DFT results

α-cristobalite SiO2(101) with 4.9 single silanols per nm², band of the Si-O stretch of O bonded to Hf and Si (mixed with the symmetric N-C stretch of CH3 bonded to N; the lower in wavenumber of 2 such; one mode per cell) at the reacting site after the step Hf-O-H* + SiH(NMe2)3 → Hf-O-SiH(NMe2)2* + HNMe2 (earlier: HfCl4 binds at O-H and loses Cl as HCl, then H2O replaces the grafted group's Cl with OH, releasing HCl (three times)), 1.6 nm² cell by DFT (PBEsol) (remark: the product may have lower forms) -> mean length of the stretching bonds 1.637 Å